Task: estimate the DFT (r2SCAN) result for ordered Hg0.2Cd0.8F2 (R-3m).
Answer: EFG V_zz (Hg) 1.67 ×10²¹ V/m², η_Q(Hg) 0.00, unsigned quadrupole coupling constant (QCC) of Hg 15.6 MHz and highest pure quadrupole resonance frequency of mercury 7.82 MHz

Q: What does DFT (r2SCAN) give for Sr2Ag3Au (Cm)?
A: The EFG V_zz (Au) is 16.2 ×10²¹ V/m², the η_Q(Au) is 0.28, the unsigned quadrupole coupling constant (QCC) of Au is 214 MHz and the highest pure quadrupole resonance frequency of gold is 109 MHz.

Task: estimate the DFT (r2SCAN) result for MoTaB glass (atomic ratio Mo:Ta:B = 52:36:12) (remark: a learned potential made the glass).
Answer: Young's modulus E 150.408 GPa

Q: What does r2SCAN + SOC give for Sr2Mn2SnO8 (C2/m)?
A: The magnetic anisotropy constant K is 0.076 MJ/m³ and the MCA energy is 0.041 meV per magnetic atom.

Task: estimate the r2SCAN with HSE06 band edges result for substitutional Ti on the Nb site in scheelite lanthanum niobate (in the growth that favours it most) (remark: further charges may be stable).
Answer: E_form at the VBM (q = +2) -0.10 eV and E_form at the VBM (q = -1) 3.02 eV

Task: estimate the r2SCAN+U result for manganese dihydrogen diphosphate (C2/c) (at 600 K).
Answer: heat-capacity-weighted relative anharmonic linewidth (% of phonon frequency) 5.6

Q: What does r2SCAN shifted to the HSE06 gap give for Ag3(AsF6)F6 (P-1)?
A: The index of refraction at 589 nm is 1.88.

Task: estimate the r2SCAN + SOC result for hole carriers in barium dodecahydro-closo-dodecaborate (P31c) (remark: The holes are so heavy that they may hop rather than move in bands, which the calculation assumes).
Answer: max. power factor/τ (T = 300 K) 11 ×10¹⁰ W/(m K² s)

Q: What does r2SCAN+rVV10 give for SiO2(100) (I-42d)/rhombohedral GeTe(11-20)?
A: The work per unit area to separate the interface into two free surfaces is 0.32 J m-2.

Q: What does DFT (r2SCAN) give for Y4IrIn3 (P4/mmm)?
A: The EFG V_zz (Ir) is 7.50 ×10²¹ V/m², the η_Q(Ir) is 0.00, the unsigned quadrupole coupling constant (QCC) of Ir is 148 MHz and the highest pure quadrupole resonance frequency of iridium is 74.0 MHz.

Task: estimate the DFT (r2SCAN) result for La3IrAu (P-1).
Answer: unsigned quadrupole coupling constant (QCC) of Au 206 MHz and highest pure quadrupole resonance frequency of gold 110 MHz

Task: estimate the DFT (r2SCAN) result for La2Ga (Immm).
Answer: plasma frequency 3.35 eV, rms Fermi velocity ⟨v_F²⟩^(1/2) 3.97 ×10⁵ m/s, product of resistivity and mean free path 19.4 ×10⁻¹⁶ Ω m², minimum plasma energy ħω_p 2.26 eV, maximum plasma energy ħω_p 4.48 eV and resistivity scaling figure of merit ρλ for the best axis 11.7 ×10⁻¹⁶ Ω m²

Task: estimate the r2SCAN + SOC result for SbAsSe3 (P2_1/m) (remark: The undoped crystal's own electrons and holes change the coefficient by 10 μV/K or more up to 10¹⁹ per cm³ at 600 K and up to 10²⁰ at 900 K, and the second set's often at heavier doping and lower temperature too. Those values, of which some even have their sign reversed, hang on the gap, and on giving electrons and holes the same relaxation time. r2SCAN usually makes a gap too narrow. HSE06 gives these bands a gap of 0.54 eV).
Answer: Seebeck coefficient S of the undoped material at 300 K along the axis of second-highest conductivity -26 uV/K

Task: estimate the DFT (r2SCAN) result for Ce2Ir2Pb (P4/mbm).
Answer: EFG V_zz (Ir) 26.8 ×10²¹ V/m², η_Q(Ir) 0.34, unsigned quadrupole coupling constant (QCC) of Ir 528 MHz and highest pure quadrupole resonance frequency of iridium 269 MHz

Q: What does r2SCAN+U give for CuOsF6 (P-31c)?
A: The η_Q(Cu) is 0.00, the EFG V_zz (Os) is 2.35 ×10²¹ V/m² and the η_Q(Os) is 0.00.

Task: estimate the DFT (r2SCAN) result for Fe3IrPt6 (P2_1/m).
Answer: EFG V_zz (Ir) 2.59 ×10²¹ V/m², η_Q(Ir) 0.73, unsigned quadrupole coupling constant (QCC) of Ir 51.1 MHz and highest pure quadrupole resonance frequency of iridium 27.8 MHz

Task: estimate the DFT (r2SCAN) result for Ti2Se3 (R-3c).
Answer: D_sw 1280 meV Å² and exchange stiffness 9.8 pJ/m

Q: What does r2SCAN+rVV10 with HSE06 band edges give for an AuAl2(111) contact to 1L-PbI2 (remark: this method failed a lab check: a barrier's change between two contacts, against spectra)?
A: The Schottky barrier Φ_n is -0.264 eV.

Task: estimate the r2SCAN + SOC result for ordered Zr0.5Ti0.5I3 (C2/m).
Answer: magnetic anisotropy constant K 0.037 MJ/m³ and MCA energy 0.070 meV per magnetic atom

Task: estimate the HSE06 + SOC result for electrons in the conduction band of Sr3In4Pb (Cmcm).
Answer: Seebeck coefficient (1e+18 cm⁻³ doping, 900 K) 3 uV/K, Seebeck coefficient (1e+19 cm⁻³ doping, 900 K) 2 uV/K and Seebeck coefficient (1e+20 cm⁻³ doping, 900 K) 0 uV/K

Q: What does hybrid DFT (HSE06) give for a vacant Si site in chalcopyrite magnesium silicon arsenide?
A: The (-2/0) thermodynamic transition level above the valence band edge is 1.62 eV and the (-2/0) thermodynamic transition level below the conduction band edge is 0.19 eV.

Q: What does r2SCAN with HSE06 band edges give for a native Sn interstitial in HfSnO4 (Cmmm) (remark: further charges may be stable)?
A: The (0/+2) thermodynamic transition level below the conduction band edge is 0.39 eV.

Task: estimate the r2SCAN + SOC result for Cr3Zn2N (P4_132).
Answer: Cr orbital moment for magnetization along the a axis -0.013 Bohr magnetons and μ_orb of Cr (spins ∥ b) -0.013 Bohr magnetons

Task: estimate the hybrid DFT (HSE06) result for substitutional Se on the P site in CaGa2P2 (P6_3/mmc).
Answer: (0/+1) thermodynamic transition level above the valence band edge 0.64 eV and (0/+1) thermodynamic transition level below the conduction band edge 0.12 eV

Task: estimate the r2SCAN + SOC result for Sc2Fe3Ge4 (Fmmm).
Answer: Sc orbital moment for magnetization along the a axis -0.010 Bohr magnetons and μ_orb of Sc (spins ∥ b) -0.010 Bohr magnetons

Task: estimate the DFT (r2SCAN) result for UIrSi (Pnma).
Answer: EFG V_zz (Ir) 22.4 ×10²¹ V/m², η_Q(Ir) 0.32, unsigned quadrupole coupling constant (QCC) of Ir 441 MHz and highest pure quadrupole resonance frequency of iridium 224 MHz

Q: What does DFT (r2SCAN) give for MoRhPt (Imm2)?
A: The EFG V_zz (Pt) is 6.05 ×10²¹ V/m² and the η_Q(Pt) is 0.55.

Task: estimate the r2SCAN with HSE06 band edges result for vanadium on the Mg site in BiMgVO5 (P2_1/c) (in the growth that favours it most) (remark: further charges may be stable).
Answer: defect formation energy at mid-gap -0.32 eV

Task: estimate the DFT (r2SCAN) result for IrPdIn2 (P4/mmm).
Answer: EFG V_zz (Ir) -4.99 ×10²¹ V/m², η_Q(Ir) 0.00, unsigned quadrupole coupling constant (QCC) of Ir 98.4 MHz and highest pure quadrupole resonance frequency of iridium 49.2 MHz

Task: estimate the DFT (r2SCAN) result for RhIrAl2 (P4/mmm).
Answer: EFG V_zz (Ir) -2.01 ×10²¹ V/m², η_Q(Ir) 0.00, unsigned quadrupole coupling constant (QCC) of Ir 39.6 MHz and highest pure quadrupole resonance frequency of iridium 19.8 MHz

Task: estimate the r2SCAN with HSE06 band edges result for interstitial H in Ba3ZnON2 (P4/mmm) (in the growth that favours it most).
Answer: E_form at the VBM (q = +1) -0.50 eV and E_form at the VBM (q = 0) 0.79 eV

Task: estimate the r2SCAN+rVV10 with HSE06 band edges result for PbS(100) deposited on InGaO3(11-20) (remark: this method missed its lab check).
Answer: band offset CBM(PbS) − CBM(InGaO3) -0.36 eV